Computed values

K2Mn(SO4)2·2H2O (P-1) / r²SCAN+U / √⟨u_a²⟩ of K at 298 K: 0.131 Å / rms displacement of K along the b axis at 298 K: 0.147 Å / square root of the c-axis mean-square displacement (MSD) of K at 298 K: 0.158 Å / √⟨u_a²⟩ of Mn at 298 K: 0.111 Å / rms displacement of Mn along the b axis at 298 K: 0.110 Å / square root of the c-axis mean-square displacement (MSD) of Mn at 298 K: 0.108 Å
NiAs-type CrTe / DFT-r2SCAN / square root of the c-axis mean-square displacement (MSD) of Cr at 298 K: 0.105 Å / r.m.s. amplitude of thermal vibration of Cr transverse to the c-axis at T = 298 K: 0.118 Å / square root of the c-axis mean-square displacement (MSD) of Te at 298 K: 0.108 Å / r.m.s. amplitude of thermal vibration of Te transverse to the c-axis at T = 298 K: 0.103 Å
Pt2YB (P6_222) / DFT-r2SCAN / square root of the c-axis mean-square displacement (MSD) of Y at 298 K: 0.077 Å / r.m.s. amplitude of thermal vibration of Y transverse to the c-axis at T = 298 K: 0.075 Å / square root of the c-axis mean-square displacement (MSD) of Pt at 298 K: 0.077 Å / r.m.s. amplitude of thermal vibration of Pt transverse to the c-axis at T = 298 K: 0.078 Å / square root of the c-axis mean-square displacement (MSD) of B at 298 K: 0.084 Å / r.m.s. amplitude of thermal vibration of B transverse to the c-axis at T = 298 K: 0.084 Å
BaSiP2O8 (C2/m) / DFT-r2SCAN / √⟨u_a²⟩ of P at 298 K: 0.062 Å / rms displacement of P along the b axis at 298 K: 0.059 Å / square root of the c-axis mean-square displacement (MSD) of P at 298 K: 0.063 Å / √⟨u_a²⟩ of O at 298 K: 0.085 Å / rms displacement of O along the b axis at 298 K: 0.087 Å / square root of the c-axis mean-square displacement (MSD) of O at 298 K: 0.084 Å
CdKCl3 (Pnma) / r²SCAN+rVV10 / √⟨u_a²⟩ of Cl at 298 K: 0.143 Å / rms displacement of Cl along the b axis at 298 K: 0.134 Å / square root of the c-axis mean-square displacement (MSD) of Cl at 298 K: 0.138 Å
Al2La2GeS8 (Cmc2_1) / DFT-r2SCAN / √⟨u_a²⟩ of La at 298 K: 0.093 Å / rms displacement of La along the b axis at 298 K: 0.103 Å / square root of the c-axis mean-square displacement (MSD) of La at 298 K: 0.105 Å / √⟨u_a²⟩ of Al at 298 K: 0.091 Å / rms displacement of Al along the b axis at 298 K: 0.089 Å / square root of the c-axis mean-square displacement (MSD) of Al at 298 K: 0.101 Å
NbFeNi2O6 (R3) / r²SCAN+U / square root of the c-axis mean-square displacement (MSD) of Ni at 298 K: 0.069 Å / r.m.s. amplitude of thermal vibration of Ni transverse to the c-axis at T = 298 K: 0.066 Å / square root of the c-axis mean-square displacement (MSD) of Fe at 298 K: 0.067 Å / r.m.s. amplitude of thermal vibration of Fe transverse to the c-axis at T = 298 K: 0.065 Å / square root of the c-axis mean-square displacement (MSD) of Nb at 298 K: 0.058 Å / r.m.s. amplitude of thermal vibration of Nb transverse to the c-axis at T = 298 K: 0.060 Å
CdCa2Sb2 (Pnma) / r²SCAN+rVV10 / √⟨u_a²⟩ of Ca at 298 K: 0.164 Å / rms displacement of Ca along the b axis at 298 K: 0.108 Å / square root of the c-axis mean-square displacement (MSD) of Ca at 298 K: 0.115 Å / √⟨u_a²⟩ of Cd at 298 K: 0.127 Å / rms displacement of Cd along the b axis at 298 K: 0.108 Å / square root of the c-axis mean-square displacement (MSD) of Cd at 298 K: 0.119 Å
PbFeGe3O7(OH)2·H2O (P21/m) / r²SCAN+U / √⟨u_a²⟩ of Ge at 298 K: 0.064 Å / rms displacement of Ge along the b axis at 298 K: 0.067 Å / square root of the c-axis mean-square displacement (MSD) of Ge at 298 K: 0.072 Å / √⟨u_a²⟩ of O at 298 K: 0.094 Å / rms displacement of O along the b axis at 298 K: 0.095 Å / square root of the c-axis mean-square displacement (MSD) of O at 298 K: 0.096 Å
delta-SrSiO3 / DFT-r2SCAN / √⟨u_a²⟩ of O at 298 K: 0.100 Å / rms displacement of O along the b axis at 298 K: 0.099 Å / square root of the c-axis mean-square displacement (MSD) of O at 298 K: 0.092 Å
VBaOF4 (Fdd2) / r²SCAN+U / √⟨u_a²⟩ of O at 298 K: 0.110 Å / rms displacement of O along the b axis at 298 K: 0.127 Å / square root of the c-axis mean-square displacement (MSD) of O at 298 K: 0.162 Å / √⟨u_a²⟩ of F at 298 K: 0.132 Å / rms displacement of F along the b axis at 298 K: 0.126 Å / square root of the c-axis mean-square displacement (MSD) of F at 298 K: 0.122 Å
Ag2MgSnS4 (P-42m) / DFT-r2SCAN / square root of the c-axis mean-square displacement (MSD) of Ag at 298 K: 0.169 Å / r.m.s. amplitude of thermal vibration of Ag transverse to the c-axis at T = 298 K: 0.201 Å / square root of the c-axis mean-square displacement (MSD) of Mg at 298 K: 0.140 Å / r.m.s. amplitude of thermal vibration of Mg transverse to the c-axis at T = 298 K: 0.124 Å / square root of the c-axis mean-square displacement (MSD) of Sn at 298 K: 0.111 Å / r.m.s. amplitude of thermal vibration of Sn transverse to the c-axis at T = 298 K: 0.109 Å
Ti2Mg3O7 (Cmc2_1) / DFT-r2SCAN / √⟨u_a²⟩ of Mg at 298 K: 0.086 Å / rms displacement of Mg along the b axis at 298 K: 0.081 Å / square root of the c-axis mean-square displacement (MSD) of Mg at 298 K: 0.079 Å / √⟨u_a²⟩ of Ti at 298 K: 0.064 Å / rms displacement of Ti along the b axis at 298 K: 0.065 Å / square root of the c-axis mean-square displacement (MSD) of Ti at 298 K: 0.062 Å
Hf2Mg2BaO7 (I4/mmm) / DFT-r2SCAN / square root of the c-axis mean-square displacement (MSD) of Ba at 298 K: 0.105 Å / r.m.s. amplitude of thermal vibration of Ba transverse to the c-axis at T = 298 K: 0.077 Å / square root of the c-axis mean-square displacement (MSD) of Mg at 298 K: 0.090 Å / r.m.s. amplitude of thermal vibration of Mg transverse to the c-axis at T = 298 K: 0.065 Å / square root of the c-axis mean-square displacement (MSD) of Hf at 298 K: 0.052 Å / r.m.s. amplitude of thermal vibration of Hf transverse to the c-axis at T = 298 K: 0.055 Å
ZnCdSe2 (P3m1) / r²SCAN+rVV10 / square root of the c-axis mean-square displacement (MSD) of Cd at 298 K: 0.132 Å / r.m.s. amplitude of thermal vibration of Cd transverse to the c-axis at T = 298 K: 0.147 Å / square root of the c-axis mean-square displacement (MSD) of Zn at 298 K: 0.123 Å / r.m.s. amplitude of thermal vibration of Zn transverse to the c-axis at T = 298 K: 0.125 Å / square root of the c-axis mean-square displacement (MSD) of Se at 298 K: 0.110 Å / r.m.s. amplitude of thermal vibration of Se transverse to the c-axis at T = 298 K: 0.119 Å
PdPb2Cl6 (P2_1/c) / r²SCAN+rVV10 / √⟨u_a²⟩ of Cl at 298 K: 0.135 Å / rms displacement of Cl along the b axis at 298 K: 0.152 Å / square root of the c-axis mean-square displacement (MSD) of Cl at 298 K: 0.157 Å
ZnCaP (C2/m) / DFT-r2SCAN / √⟨u_a²⟩ of P at 298 K: 0.082 Å / rms displacement of P along the b axis at 298 K: 0.090 Å / square root of the c-axis mean-square displacement (MSD) of P at 298 K: 0.098 Å
MnAl2TeO8 (Cmmm) / r²SCAN+U / √⟨u_a²⟩ of Mn at 298 K: 0.048 Å / rms displacement of Mn along the b axis at 298 K: 0.054 Å / square root of the c-axis mean-square displacement (MSD) of Mn at 298 K: 0.043 Å / √⟨u_a²⟩ of Al at 298 K: 0.056 Å / rms displacement of Al along the b axis at 298 K: 0.065 Å / square root of the c-axis mean-square displacement (MSD) of Al at 298 K: 0.052 Å
BiLaSe3 (P2_1/m) / r²SCAN+rVV10 / √⟨u_a²⟩ of La at 298 K: 0.103 Å / rms displacement of La along the b axis at 298 K: 0.087 Å / square root of the c-axis mean-square displacement (MSD) of La at 298 K: 0.110 Å / √⟨u_a²⟩ of Bi at 298 K: 0.104 Å / rms displacement of Bi along the b axis at 298 K: 0.108 Å / square root of the c-axis mean-square displacement (MSD) of Bi at 298 K: 0.119 Å
ferroelectric Al2BaO4 / DFT-r2SCAN / square root of the c-axis mean-square displacement (MSD) of Ba at 298 K: 0.092 Å / r.m.s. amplitude of thermal vibration of Ba transverse to the c-axis at T = 298 K: 0.097 Å / square root of the c-axis mean-square displacement (MSD) of Al at 298 K: 0.081 Å / r.m.s. amplitude of thermal vibration of Al transverse to the c-axis at T = 298 K: 0.075 Å / square root of the c-axis mean-square displacement (MSD) of O at 298 K: 0.130 Å / r.m.s. amplitude of thermal vibration of O transverse to the c-axis at T = 298 K: 0.110 Å
NiCuO2 (C2/m) / r²SCAN+U / √⟨u_a²⟩ of Cu at 298 K: 0.089 Å / rms displacement of Cu along the b axis at 298 K: 0.059 Å / square root of the c-axis mean-square displacement (MSD) of Cu at 298 K: 0.064 Å / √⟨u_a²⟩ of Ni at 298 K: 0.069 Å / rms displacement of Ni along the b axis at 298 K: 0.061 Å / square root of the c-axis mean-square displacement (MSD) of Ni at 298 K: 0.063 Å
PtZnSr3O6 (R-3c) / DFT-r2SCAN / square root of the c-axis mean-square displacement (MSD) of Sr at 298 K: 0.080 Å / r.m.s. amplitude of thermal vibration of Sr transverse to the c-axis at T = 298 K: 0.075 Å / square root of the c-axis mean-square displacement (MSD) of Zn at 298 K: 0.070 Å / r.m.s. amplitude of thermal vibration of Zn transverse to the c-axis at T = 298 K: 0.094 Å / square root of the c-axis mean-square displacement (MSD) of Pt at 298 K: 0.053 Å / r.m.s. amplitude of thermal vibration of Pt transverse to the c-axis at T = 298 K: 0.057 Å
CaV2O4 (P21/c) / r²SCAN+U / √⟨u_a²⟩ of Ca at 298 K: 0.063 Å / rms displacement of Ca along the b axis at 298 K: 0.073 Å / square root of the c-axis mean-square displacement (MSD) of Ca at 298 K: 0.070 Å / √⟨u_a²⟩ of V at 298 K: 0.057 Å / rms displacement of V along the b axis at 298 K: 0.055 Å / square root of the c-axis mean-square displacement (MSD) of V at 298 K: 0.058 Å
Sr3BaSi2 (Pmc2_1) / DFT-r2SCAN / √⟨u_a²⟩ of Ba at 298 K: 0.139 Å / rms displacement of Ba along the b axis at 298 K: 0.131 Å / square root of the c-axis mean-square displacement (MSD) of Ba at 298 K: 0.124 Å / √⟨u_a²⟩ of Sr at 298 K: 0.132 Å / rms displacement of Sr along the b axis at 298 K: 0.123 Å / square root of the c-axis mean-square displacement (MSD) of Sr at 298 K: 0.135 Å
K2CN2 (C2/m) / DFT-r2SCAN / √⟨u_a²⟩ of K at 298 K: 0.131 Å / rms displacement of K along the b axis at 298 K: 0.143 Å / square root of the c-axis mean-square displacement (MSD) of K at 298 K: 0.138 Å / √⟨u_a²⟩ of C at 298 K: 0.111 Å / rms displacement of C along the b axis at 298 K: 0.116 Å / square root of the c-axis mean-square displacement (MSD) of C at 298 K: 0.120 Å
Cr3Zn2O8 (P6_3mc) / r²SCAN+U / square root of the c-axis mean-square displacement (MSD) of Zn at 298 K: 0.073 Å / r.m.s. amplitude of thermal vibration of Zn transverse to the c-axis at T = 298 K: 0.078 Å / square root of the c-axis mean-square displacement (MSD) of Cr at 298 K: 0.070 Å / r.m.s. amplitude of thermal vibration of Cr transverse to the c-axis at T = 298 K: 0.061 Å / square root of the c-axis mean-square displacement (MSD) of O at 298 K: 0.080 Å / r.m.s. amplitude of thermal vibration of O transverse to the c-axis at T = 298 K: 0.070 Å
Ba2GdCl7 (P21/c) / r²SCAN+rVV10 / √⟨u_a²⟩ of Ba at 298 K: 0.136 Å / rms displacement of Ba along the b axis at 298 K: 0.114 Å / square root of the c-axis mean-square displacement (MSD) of Ba at 298 K: 0.112 Å / √⟨u_a²⟩ of Gd at 298 K: 0.110 Å / rms displacement of Gd along the b axis at 298 K: 0.101 Å / square root of the c-axis mean-square displacement (MSD) of Gd at 298 K: 0.103 Å
K2B2Se7 (C2/c) / r²SCAN+rVV10 / √⟨u_a²⟩ of K at 298 K: 0.184 Å / rms displacement of K along the b axis at 298 K: 0.166 Å / square root of the c-axis mean-square displacement (MSD) of K at 298 K: 0.165 Å / √⟨u_a²⟩ of B at 298 K: 0.131 Å / rms displacement of B along the b axis at 298 K: 0.133 Å / square root of the c-axis mean-square displacement (MSD) of B at 298 K: 0.136 Å
MnNaRb2F6 (I4/mmm) / r²SCAN+U / square root of the c-axis mean-square displacement (MSD) of Rb at 298 K: 0.119 Å / r.m.s. amplitude of thermal vibration of Rb transverse to the c-axis at T = 298 K: 0.118 Å / square root of the c-axis mean-square displacement (MSD) of Na at 298 K: 0.100 Å / r.m.s. amplitude of thermal vibration of Na transverse to the c-axis at T = 298 K: 0.105 Å / square root of the c-axis mean-square displacement (MSD) of Mn at 298 K: 0.087 Å / r.m.s. amplitude of thermal vibration of Mn transverse to the c-axis at T = 298 K: 0.084 Å
KH5P2O8 (P2_1/c) / DFT-r2SCAN / √⟨u_a²⟩ of K at 298 K: 0.183 Å / rms displacement of K along the b axis at 298 K: 0.170 Å / square root of the c-axis mean-square displacement (MSD) of K at 298 K: 0.174 Å / √⟨u_a²⟩ of H at 298 K: 0.197 Å / rms displacement of H along the b axis at 298 K: 0.202 Å / square root of the c-axis mean-square displacement (MSD) of H at 298 K: 0.193 Å
CaIrO3-type CoNaF3 / r²SCAN+U / √⟨u_a²⟩ of Na at 298 K: 0.106 Å / rms displacement of Na along the b axis at 298 K: 0.113 Å / square root of the c-axis mean-square displacement (MSD) of Na at 298 K: 0.153 Å / √⟨u_a²⟩ of Co at 298 K: 0.078 Å / rms displacement of Co along the b axis at 298 K: 0.094 Å / square root of the c-axis mean-square displacement (MSD) of Co at 298 K: 0.085 Å
Ba2CuAsO (P21/m) / r²SCAN+rVV10 / √⟨u_a²⟩ of As at 298 K: 0.096 Å / rms displacement of As along the b axis at 298 K: 0.084 Å / square root of the c-axis mean-square displacement (MSD) of As at 298 K: 0.105 Å / √⟨u_a²⟩ of O at 298 K: 0.099 Å / rms displacement of O along the b axis at 298 K: 0.111 Å / square root of the c-axis mean-square displacement (MSD) of O at 298 K: 0.132 Å